Calculated properties

Task: estimate the HSE06 result for an added Se atom (bonded to 2 Si at 2.16 to 2.31 Å with an angle of 95°; 4.2 Å into the amorphous Si3N4 from the interface) at an N dangling bond (backed by two Si) with Se in place of the N (charge +1; spin moment 1 μB; 4.2 Å into the amorphous Si3N4 from the interface) in a stack of SiO2-covered Si3N4 (remark: one small model of the interface).
Answer: intrinsic-atomic-orbital (IAO) charge of Se (ground state) 0.09 e